Task: estimate the r²SCAN+rVV10 on r²SCAN geometries result for Ag interstitial in a-In2O3 (charge +1, Fermi level at mid-gap, mean over cells' lowest sites) (remark: not checked against measurements; a learned potential made the glass).
Answer: solution energy relative to bulk Ag 0.17 eV and incorporation energy relative to an isolated Ag atom -3.01 eV

Task: estimate the r2SCAN result for Mn on Si's site in NiSi2 (Fm-3m) (remark: not checked against measurements).
Answer: solution energy of Mn relative to bulk Mn and bulk Si -0.71 eV